ωB97X-D3(BJ) predicts that the reactant complex of the gas-phase ligand exchange In(CH3)3 + Si(CH3)3(N(CH3)2) → In(N(CH3)2)(CH3)2 + Si(CH3)4 (total electron spin 0) has an In–C distance (bond broken in the reaction) of 2.17 Å, a Mayer bond order for the indium–carbon bond that undergoes cleavage in the reaction of 1.03, a Si–N distance (bond broken in the reaction) of 1.79 Å, a Mayer bond order for the silicon–nitrogen bond that undergoes cleavage in the reaction of 0.87, a r(In–N) for the bond made in the reaction of 2.41 Å and a Mayer bond index of the In-N bond that the reaction creates of 0.22.